CeMg2Si2-type As<sub>2</sub>BaPd<sub>2</sub>
functional: r2SCAN
average volume per atom: 22.3 Å3/atom

ScZrN2 (P63/mmc)
functional: r2SCAN+rVV10
total magnetic moment per atom: 0.00 Bohr magnetons per atom

CdI (P6<sub>3</sub>/mmc, hexagonal), temperature: 300
functional: Boltzmann equation in r2SCAN+rVV10
mean κ<sub>lat</sub> at T = 300 K obtained by solving the phonon Boltzmann equation with r2SCAN force constants: 1.01 W m-1 K-1
minimum principal component of κ<sub>ph</sub>(300 K) from the BTE at the r²SCAN level: 0.56 W m-1 K-1
ratio of maximum to minimum directional lattice thermal conductivity at 300 K from the Boltzmann transport equation with the r2SCAN functional: 2.21
r2SCAN BTE mode-averaged phonon linewidth normalized by frequency at 300 K: 5.69 %
relative coherence contribution to the lattice thermal conductivity at 300 K (BTE, r2SCAN): 5.57 %

BaCrMoO<sub>6</sub>Sr (F-43m, cubic)
functional: r2SCAN
modulus of elasticity in shear: 103 GPa
E-modulus: 258 GPa